With PBEsol on r2SCAN+rVV10 geometries, we obtain for a freestanding (101)-oriented Hf₀.₅Zr₀.₅O₂ thin film 12 cation layers thick, cut from the ferroelectric orthorhombic Pca2_1 phase (polar c axis, layer-by-layer Hf/Zr ordering, no adsorbates) (remark: not checked against measurements; it may have no barrier to the lower form; only metastable) a vacuum level (VL) offset of the +P face with respect to the −P face of -3.07 eV.

With LDA on r2SCAN+rVV10 geometries, we obtain for a freestanding (011)-oriented HfO₂ thin film 8 cation layers thick, cut from the ferroelectric orthorhombic Pca2_1 phase (polar along c, each face carrying 1 × 2 Cl in place of 1 O per 37 Å²) (remark: not checked against measurements; it may have no barrier to the lower form; only metastable) a vacuum level (VL) offset of the +P face with respect to the −P face of -1.23 eV.

Calculations on a freestanding (111)-oriented ZrO₂ thin film 5 cation layers thick, cut from the ferroelectric orthorhombic Pca2_1 phase (slab at +1.5% equibiaxial strain, polar axis along [001], coverage of 1 OH⁻ (positive face) and 1 H⁺ (negative face) per 47 Å²) with r2SCAN on r2SCAN+rVV10 geometries (remark: not checked against measurements; sensitive to the arrangement of H) yield a vacuum level (VL) offset of the +P face with respect to the −P face of 0.53 eV.